When a S antisite on the B site in ordered CuBSe0.5S1.5 (C2, #5) (at the allowed chemical potentials that minimize its formation energy) is calculated with r2SCAN with HSE06 band edges (remark: further charges may be stable), the E_f(q = -1, E_F = E_VBM) is 5.12 eV, the E_f(q = -2, E_F = E_VBM) is 6.89 eV and the E_f(q = -3, E_F = E_VBM) is 9.15 eV.